r2SCAN+U predicts that CrZnNaCl6 in P-31c, No. 163 has a zz component of the Na electric-field-gradient tensor in its principal axis system of -0.26 ×10²¹ V/m², an asymmetry parameter η of the Na EFG tensor of 0.00, an absolute value of eQV_zz/h at the sodium nucleus of 0.653 MHz, a highest NQR transition frequency for Na of 0.327 MHz, a zz component of the Zn electric-field-gradient tensor in its principal axis system of 0.52 ×10²¹ V/m² and an asymmetry parameter η of the Zn EFG tensor of 0.01.
r²SCAN predicts that Ba3Pd in Pnma has a zz component of the Pd electric-field-gradient tensor in its principal axis system of 6.00 ×10²¹ V/m², an asymmetry parameter η of the Pd EFG tensor of 0.79, an absolute value of eQV_zz/h at the palladium nucleus of 95.7 MHz and a highest NQR transition frequency for Pd of 26.2 MHz.
r²SCAN predicts that Sr2NiRhSn4 in Amm2 has a zz component of the Ni electric-field-gradient tensor in its principal axis system of 1.72 ×10²¹ V/m², an asymmetry parameter η of the Ni EFG tensor of 0.44, an absolute value of eQV_zz/h at the nickel nucleus of 6.75 MHz, a highest NQR transition frequency for Ni of 3.48 MHz, a zz component of the Rh electric-field-gradient tensor in its principal axis system of -3.47 ×10²¹ V/m² and an asymmetry parameter η of the Rh EFG tensor of 0.26.
r2SCAN+rVV10 predicts that C20H13BrO2S in P-1 has a zz component of the S electric-field-gradient tensor in its principal axis system of -19.6 ×10²¹ V/m², an asymmetry parameter η of the S EFG tensor of 0.19, an absolute value of eQV_zz/h at the sulfur nucleus of 32.8 MHz, a highest NQR transition frequency for S of 16.5 MHz, a zz component of the Br electric-field-gradient tensor in its principal axis system of 73.6 ×10²¹ V/m² and an asymmetry parameter η of the Br EFG tensor of 0.06.
r²SCAN gives Zr3BSe2 in Fddd a zz component of the B electric-field-gradient tensor in its principal axis system of 0.06 ×10²¹ V/m², an asymmetry parameter η of the B EFG tensor of 0.95, an absolute value of eQV_zz/h at the boron nucleus of 0.058 MHz and a highest NQR transition frequency for B of 0.033 MHz.
r²SCAN gives Mn2Y2B2C in C2/m, No. 12 a zz component of the B electric-field-gradient tensor in its principal axis system of 1.05 ×10²¹ V/m², an asymmetry parameter η of the B EFG tensor of 0.89, an absolute value of eQV_zz/h at the boron nucleus of 1.03 MHz, a highest NQR transition frequency for B of 0.582 MHz, a zz component of the C electric-field-gradient tensor in its principal axis system of -2.03 ×10²¹ V/m² and an asymmetry parameter η of the C EFG tensor of 0.52.
r²SCAN gives Nb2TaZr in P4/mmm, No. 123 a zz component of the Zr electric-field-gradient tensor in its principal axis system of -4.46 ×10²¹ V/m², an asymmetry parameter η of the Zr EFG tensor of 0.00, an absolute value of eQV_zz/h at the zirconium nucleus of 19.0 MHz, a highest NQR transition frequency for Zr of 5.69 MHz, a zz component of the Ta electric-field-gradient tensor in its principal axis system of 10.3 ×10²¹ V/m² and an asymmetry parameter η of the Ta EFG tensor of 0.00.
r2SCAN+rVV10 gives TlAuBr2Cl2 in C2/c a zz component of the Cl electric-field-gradient tensor in its principal axis system of 26.5 ×10²¹ V/m², an asymmetry parameter η of the Cl EFG tensor of 0.11, an absolute value of eQV_zz/h at the chlorine nucleus of 52.3 MHz and a highest NQR transition frequency for Cl of 26.2 MHz.
r2SCAN+rVV10 predicts that CeRbS2 in R-3m, No. 166 has a zz component of the Rb electric-field-gradient tensor in its principal axis system of -5.04 ×10²¹ V/m², an asymmetry parameter η of the Rb EFG tensor of 0.00, an absolute value of eQV_zz/h at the rubidium nucleus of 16.3 MHz, a highest NQR transition frequency for Rb of 8.14 MHz, a zz component of the S electric-field-gradient tensor in its principal axis system of 0.29 ×10²¹ V/m² and an asymmetry parameter η of the S EFG tensor of 0.00.
r2SCAN+rVV10 gives CaSO4·2H2O in C2/c, No. 15 a zz component of the Ca electric-field-gradient tensor in its principal axis system of 2.23 ×10²¹ V/m², an asymmetry parameter η of the Ca EFG tensor of 0.23, an absolute value of eQV_zz/h at the calcium nucleus of 2.20 MHz, a highest NQR transition frequency for Ca of 0.469 MHz, a zz component of the S electric-field-gradient tensor in its principal axis system of 0.72 ×10²¹ V/m² and an asymmetry parameter η of the S EFG tensor of 0.44.
r²SCAN predicts that Ga3Ir4MgLa2 in P-4m2, No. 115 has a zz component of the La electric-field-gradient tensor in its principal axis system of -2.09 ×10²¹ V/m², an asymmetry parameter η of the La EFG tensor of 0.27, an absolute value of eQV_zz/h at the lanthanum nucleus of 10.4 MHz, a highest NQR transition frequency for La of 2.22 MHz, a zz component of the Mg electric-field-gradient tensor in its principal axis system of 0.24 ×10²¹ V/m² and an asymmetry parameter η of the Mg EFG tensor of 0.00.
r²SCAN gives PtRhLaSb2 in P4/nmm, No. 129 a zz component of the La electric-field-gradient tensor in its principal axis system of 2.87 ×10²¹ V/m², an asymmetry parameter η of the La EFG tensor of 0.00, an absolute value of eQV_zz/h at the lanthanum nucleus of 14.3 MHz, a highest NQR transition frequency for La of 3.07 MHz, a zz component of the Rh electric-field-gradient tensor in its principal axis system of -7.61 ×10²¹ V/m² and an asymmetry parameter η of the Rh EFG tensor of 0.00.
r²SCAN predicts that AuZr2Ge2 in P4/mbm, No. 127 has a zz component of the Zr electric-field-gradient tensor in its principal axis system of 3.20 ×10²¹ V/m², an asymmetry parameter η of the Zr EFG tensor of 0.71, an absolute value of eQV_zz/h at the zirconium nucleus of 13.6 MHz, a highest NQR transition frequency for Zr of 3.78 MHz, a zz component of the Ge electric-field-gradient tensor in its principal axis system of -11.2 ×10²¹ V/m² and an asymmetry parameter η of the Ge EFG tensor of 0.11.
r2SCAN+rVV10 gives TiO7I2 in Cmc21, No. 36 a zz component of the Ti electric-field-gradient tensor in its principal axis system of -8.27 ×10²¹ V/m², an asymmetry parameter η of the Ti EFG tensor of 0.05, an absolute value of eQV_zz/h at the titanium nucleus of 49.4 MHz, a highest NQR transition frequency for Ti of 10.6 MHz, a zz component of the I electric-field-gradient tensor in its principal axis system of -58.5 ×10²¹ V/m² and an asymmetry parameter η of the I EFG tensor of 0.32.
r²SCAN gives Al4RhY in Cmcm, No. 63 a zz component of the Y electric-field-gradient tensor in its principal axis system of 5.32 ×10²¹ V/m², an asymmetry parameter η of the Y EFG tensor of 0.04, a zz component of the Rh electric-field-gradient tensor in its principal axis system of 4.51 ×10²¹ V/m² and an asymmetry parameter η of the Rh EFG tensor of 0.44.
r²SCAN predicts that Cu4Y in I4/mmm, No. 139 has a zz component of the Y electric-field-gradient tensor in its principal axis system of -6.31 ×10²¹ V/m², an asymmetry parameter η of the Y EFG tensor of 0.00, a zz component of the Cu electric-field-gradient tensor in its principal axis system of -1.52 ×10²¹ V/m², an asymmetry parameter η of the Cu EFG tensor of 0.17, an absolute value of eQV_zz/h at the copper nucleus of 8.10 MHz and a highest NQR transition frequency for Cu of 4.07 MHz.